Computed values

BaF₄Li₂ (P2) by r2SCAN -> volumetric mass density 4.60 g/cm3, E_coh per atom 4.81 eV per atom